Simulation summary

* gaseous Hf(SiCl3)Cl3⁻, doublet, anion of: trichloro(trichlorosilyl)hafnium: ωB97X-D3(BJ) widest Cl–Hf–Si angle 125 deg